{"formula": "In2SbBi", "sg": "P4mm", "case": "sheet, 2 layers", "xc": "PBE+D3(BJ)", "remark": "doubtful", "density of states within about 0.2 eV of the Fermi level [states/eV per atom]": 0.282}
{"formula": "Y₂PtZn", "sg": "P4/mmm", "xc": "DFT (PBEsol)", "density of states within about 0.2 eV of the Fermi level [states/eV per atom]": 0.594, "mean Fermi velocity [10⁵ m/s]": 4.559}
{"formula": "HfTaNbC₃(010)", "sg": "Imm2", "case": "9.0 Å thin film", "xc": "WC", "density of states within about 0.2 eV of the Fermi level [states/eV per atom]": 0.237}
{"formula": "SnSi5C2", "sg": "Cm", "case": "(010) surface, 5.4 Å film", "xc": "r2SCAN meta-GGA", "density of states within about 0.2 eV of the Fermi level [states/eV per atom]": 0.411}
{"formula": "beta-iron monoboride(001)", "sg": "Pnma", "case": "4.0 Å thin film", "xc": "DFT (PBE)", "density of states within about 0.2 eV of the Fermi level [states/eV per atom]": 0.366, "spin polarisation near the Fermi level [%]": -44.52, "largest spin moment on one atom [μB]": 2.232}
{"formula": "Si3C2Ge", "sg": "I-4m2", "case": "(100) surface, 9.8 Å film", "xc": "DFT (PBE)", "density of states within about 0.2 eV of the Fermi level [states/eV per atom]": 0.120}
{"formula": "RuFe", "case": "(110)-cut slab, ca. 8 Å thick", "xc": "PBE+rVV10L", "density of states within about 0.2 eV of the Fermi level [states/eV per atom]": 1.525, "spin polarisation near the Fermi level [%]": -5.40, "largest spin moment on one atom [μB]": 2.854}
{"formula": "CoAg(11-20)", "sg": "P-6m2", "case": "5.3 Å thin film", "xc": "DFT (PBEsol)", "density of states within about 0.2 eV of the Fermi level [states/eV per atom]": 1.052, "spin polarisation near the Fermi level [%]": -71.12, "largest spin moment on one atom [μB]": 1.827}
{"formula": "HfWN₂", "sg": "P-6m2", "xc": "r2SCAN meta-GGA", "density of states within about 0.2 eV of the Fermi level [states/eV per atom]": 0.121}
{"formula": "TaMoN₂(10-10)", "sg": "P-3m1", "case": "9.9 Å thin film", "xc": "DFT (PBE)", "density of states within about 0.2 eV of the Fermi level [states/eV per atom]": 0.386}
{"formula": "titanium monoboride(001)", "sg": "Pnma", "case": "4.5 Å thin film", "xc": "DFT (PBE)", "density of states within about 0.2 eV of the Fermi level [states/eV per atom]": 0.983}
{"formula": "MoRuP(10-10)", "sg": "P-62m", "case": "10.5 Å thin film", "xc": "DFT (PBE)", "density of states within about 0.2 eV of the Fermi level [states/eV per atom]": 0.947}